First-principles data

r2SCAN+rVV10 predicts that K3Bi2 in C2/c has a density of 4.40 g/cm³, an energy above competing phases of 20 meV/atom, a cohesive energy of 2.04 eV/atom and a states at Fermi level of 0.76 per eV per atom.
r2SCAN+rVV10 gives Ba₃O in Cmme a density of 3.28 g/cm³, an energy above competing phases of 57 meV/atom, a cohesive energy of 3.74 eV/atom and a states at Fermi level of 0.76 per eV per atom.
r2SCAN predicts that Bi₁₄Mo₅O₃₆ in C2 has a density of 7.92 g/cm³, an energy above competing phases of 1 meV/atom and a cohesive energy of 4.62 eV/atom.
r2SCAN gives Hf₂IrTc in Fm-3m a density of 15.66 g/cm³, an energy above competing phases of -88 meV/atom, a cohesive energy of 7.45 eV/atom and a states at Fermi level of 0.15 per eV per atom.
r2SCAN+U gives monoclinic iron phosphate a density of 3.01 g/cm³ and an energy above competing phases of 11 meV/atom. As measured, it has a density of 3.049 g/cm³ (γ, crystal structure).
r2SCAN predicts that Pb₂Se₄Si in P2₁/c has a density of 6.02 g/cm³, an energy above competing phases of -21 meV/atom and a cohesive energy of 3.55 eV/atom.
r2SCAN+rVV10 gives In₃₁RuSe₃₂Te₁₆ in Cm a density of 5.10 g/cm³, an energy above competing phases of 46 meV/atom and a cohesive energy of 3.23 eV/atom.
r2SCAN+U+rVV10 predicts that Sr2MnCl6 in P21/c has a density of 3.26 g/cm³ and an energy above competing phases of 3 meV/atom.
OFR2 predicts that Co₂Fe₅ in R-3m has a density of 8.44 g/cm³ and a states at Fermi level of 0.39 per eV per atom.
r2SCAN predicts that CoGePr in P4/nmm has a density of 7.36 g/cm³, an energy above competing phases of 33 meV/atom and a states at Fermi level of 0.31 per eV per atom.
r2SCAN predicts that N₄TaTi₄ in I4/m has a density of 7.44 g/cm³, an energy above competing phases of 41 meV/atom, a cohesive energy of 6.78 eV/atom and a states at Fermi level of 0.40 per eV per atom.
r2SCAN predicts that AsBeCsO₄ in Pna2₁ has a density of 4.34 g/cm³, an energy above competing phases of -50 meV/atom and a cohesive energy of 4.77 eV/atom.
r2SCAN predicts that Ga₃Ti₅ in I4/mcm has a density of 5.75 g/cm³, an energy above competing phases of -31 meV/atom, a cohesive energy of 4.50 eV/atom and a states at Fermi level of 0.47 per eV per atom.
r2SCAN+rVV10 gives Cs8K8Pb15IrCl48 in P1 a density of 4.08 g/cm³, an energy above competing phases of 57 meV/atom and a cohesive energy of 3.38 eV/atom.
r2SCAN predicts that Ir₃PSm in I4mm has a density of 14.93 g/cm³, an energy above competing phases of -29 meV/atom and a states at Fermi level of 0.52 per eV per atom.
r2SCAN predicts that Pd5TlP in P4/mmm has a density of 11.48 g/cm³, a cohesive energy of 4.16 eV/atom and a states at Fermi level of 0.146 per eV per atom.